According to GGA-PBEsol, Ca substituting for Y (5-fold site) in Y5Ir3 (Cc) (1 in 20) has a substitution energy of 0.53 eV.

According to rVV10, the point defect Al(Mo) (next to 5 Se and 1 Te) in NbMo3Se7Te (P1) (1 in 6) has a substitution energy of 2.07 eV.